crystal & space group & case & functional & result \\
\hline
tungsten diselenide (WSe$_2$) & - & selenium recoil atom, 2H polytype, 3-fold W-coordinated, 150-atom supercell at 0 K, r2SCAN+rVV10 lattice constants, recoil ~3° off a bond axis, pointing away from that neighbour, 98° from the nearest bond direction, 133° from the c axis, impact parameter 2.3 Å to the Se atom 3.0 Å ahead, single trajectory at a 10.9 eV recoil & r²SCAN molecular dynamics & instantaneous KE of the primary recoil (t = 7.4 fs) 10.22 eV; instantaneous KE of the primary recoil (t = 9.65 fs) 9.84 eV; instantaneous KE of the primary recoil (t = 14.29 fs) 8.96 eV; instantaneous KE of the primary recoil (t = 19.17 fs) 7.98 eV; instantaneous KE of the primary recoil (t = 27.08 fs) 6.45 eV; instantaneous KE of the primary recoil (t = 42.52 fs) 4.22 eV \\
aluminum arsenide (AlAs) & F$\bar{4}$3m & aluminum recoil atom, primary knock-on atom with 4 bonds to As, given 22.6 eV of kinetic energy along [-1 -0.72 0.65], 11° from head-on with a bonded neighbor, aimed 0.5 Å wide of the As atom 2.4 Å ahead, one 144-atom simulation at 0 K & r²SCAN molecular dynamics & instantaneous KE of the primary recoil (t = 37.59 fs) 1.64 eV; instantaneous KE of the primary recoil (t = 54.05 fs) 2.63 eV; instantaneous KE of the primary recoil (t = 81.35 fs) 2.11 eV; instantaneous KE of the primary recoil (t = 123.89 fs) 0.81 eV; instantaneous KE of the primary recoil (t = 182.15 fs) 0.06 eV; instantaneous KE of the primary recoil (t = 272.01 fs) 1.00 eV \\
indium gallium arsenide (InGaAs$_2$) & - & arsenic recoil atom, CuAu-type ordered zinc blende, 2 Ga + 2 In nearest neighbours, 144-atom supercell, 0 K, PKA ≈3° from [1$\bar{1}$1] and 5° from the nearest bond, impact parameter 0.2 Å to the Ga atom 2.5 Å ahead along the path, single trajectory at E$_{PKA}$ = 9.95 eV & r²SCAN molecular dynamics & instantaneous KE of the primary recoil (t = 7.46 fs) 8.96 eV; instantaneous KE of the primary recoil (t = 9.8 fs) 8.08 eV; instantaneous KE of the primary recoil (t = 12.27 fs) 6.81 eV; instantaneous KE of the primary recoil (t = 18.07 fs) 2.98 eV; instantaneous KE of the primary recoil (t = 28.89 fs) 0.07 eV; instantaneous KE of the primary recoil (t = 39.48 fs) 0.38 eV \\